Simulation summary

Compound	Symmetry	Functional	Remark	Highest optical phonon frequency at Γ [cm⁻¹]
In3PtSn2Y3	P-62m, #189	DFT-PBEsol	without LO-TO splitting	179
Ag2Pd7	P-31m, #162	DFT-PBEsol	without LO-TO splitting	198
Pt2SnSr2	C2/c, #15	DFT-PBEsol	without LO-TO splitting	175
Cu2LaP2	P-3m1, #164	DFT-PBEsol	without LO-TO splitting	324
CoGeSn	F-43m, #216	DFT-PBEsol	without LO-TO splitting	205
BHf4In2N	P-3m1, #164	PET-MAD-S 1.6 (machine-learned potential)	without LO-TO splitting	583
Sc8Y	I4/mmm, #139	DFT-PBEsol	without LO-TO splitting	191
CuMoTi	P4/nmm, #129	EAM (force field)	without LO-TO splitting	260
AlAu4Y5	P4/mmm, #123	DFT-PBEsol	without LO-TO splitting	233
CuRh4Sc3	R-3m, #166	DFT-PBEsol	without LO-TO splitting	272
RuCo3Cu	R3m	PET-OMat-S (machine-learned potential)	without LO-TO splitting	271
AgInIrMg	F-43m, #216	DFT-PBEsol	without LO-TO splitting	257
CaGa4Ir	Pmma, #51	PET-MAD-S 1.6 (machine-learned potential)	without LO-TO splitting	324
CaGe2LaPd4	P-6m2, #187	DFT-PBEsol	without LO-TO splitting	209
VRh2Ga	I4/mmm	MACE-MPA-0 (machine-learned potential)	without LO-TO splitting	190
Co3Mn	R-3m, #166	MACE-MPA-0 (machine-learned potential)	without LO-TO splitting	223
Fe2RhTi	F-43m, #216	PET-OMat-S (machine-learned potential)	without LO-TO splitting	242
O5Sc6	C2/m, #12	MACE-MPA-0 (machine-learned potential)	without LO-TO splitting	377
SrPdNiGa5	Imm2	DFT-PBEsol	without LO-TO splitting	309
In3Ni	P4_2/mnm, #136	SevenNet-0 (machine-learned potential)	without LO-TO splitting	192
TiNb2Mn3	P4/mmm	PET-OMat-S (machine-learned potential)	without LO-TO splitting	315
Mo2Nb2Si10Ta	Fmmm, #69	MACE-MPA-0 (machine-learned potential)	without LO-TO splitting	391
In3Ir	Cmcm, #63	PET-OMAD-S (machine-learned potential)	without LO-TO splitting	174
BaBi2O6	P-31m, #162	MACE-MPA-0 (machine-learned potential)	without LO-TO splitting	580
Fe4Hf5Mn	P4/mmm, #123	DFT-PBEsol	without LO-TO splitting	253
Nb2Ta5	I4/mmm, #139	DFT-PBEsol	without LO-TO splitting	205
ordered Cd0.25Hg0.75Se0.5Te0.5	R3m, #160	MACE-MPA-0 (machine-learned potential)	without LO-TO splitting	155
Cu2Pd3V	P4/mmm, #123	DFT-PBEsol	without LO-TO splitting	275
C2Hf4InSb	P-6m2, #187	PET-OMat-S (machine-learned potential)	without LO-TO splitting	579
Ni2Pt7	P-31m, #162	DFT-PBEsol	without LO-TO splitting	215
ordered Hg0.25Zn0.75Se	P3m1, #156	PET-OMAD-S (machine-learned potential)	without LO-TO splitting	231
CoNi2Pd	I-4m2, #119	PET-OMat-S (machine-learned potential)	without LO-TO splitting	250